| compound | symmetry | method | result |
|---|---|---|---|
| C₁₁H₁₇NO₆ | P2₁ | r2SCAN+rVV10 | theoretical E_gap 5.2 eV |
| MoCrAs4 | Cm | r2SCAN | elastic stiffness C46 9.1 GPa |
| SrPtAsO₆ | P312 | r2SCAN | ρλ product along the least favorable axis 192 ×10⁻¹⁶ Ω m²; degree of transport spin polarisation -100 % |
| ZnTiSb₂O₆ | P1 | r2SCAN | theoretical E_gap 3.0 eV |
| Pd₃PtZn | C2/c | r2SCAN | mean Bader charge on palladium atoms -0.09 e; mean Bader charge on platinum atoms -0.38 e; mean Bader charge on zinc atoms 0.63 e |
| Na₂BaSnTe₄ | I4̄2m | r2SCAN+rVV10 | mean Bader charge on sodium atoms 0.85 e; mean Bader charge on barium atoms 1.40 e; mean Bader charge on tin atoms 0.77 e; mean Bader charge on tellurium atoms -0.97 e |
| Na5P3O10·6H2O | P-1 | r2SCAN+rVV10 | elastic stiffness C44 13.3 GPa; elastic stiffness C55 21.8 GPa; elastic stiffness C66 10.9 GPa; elastic stiffness C14 -0.8 GPa; elastic stiffness C15 5.9 GPa; elastic stiffness C16 -5.0 GPa |
| Ca₂Ni₃N₂ | Cmce | r2SCAN | V/N 15 Å³/atom |